formula; case; theory; remark; Eb(C 1s) − Eb(1s of C bonded to 3 H and C in gaseous EtSH) [eV]; initial-state part of the C 1s shift (relative to C bonded to 3 H and C in gaseous EtSH) [eV]; final-state (screening) part of the C 1s shift (relative to C bonded to 3 H and C in gaseous EtSH) [eV]
bare amorphous HfO2; "C atom (in C2H5S; bonded to 3 H and C) of reacted EtSH (split into C2H5S (on Hf) and H (on O)), coverage 0.84 per nm²"; r²SCAN ΔSCF on r²SCAN+rVV10 geometries; "not checked against measurements; one small patch, and a learned potential made the glass; other products may be lower"; -1.17; -0.12; -1.05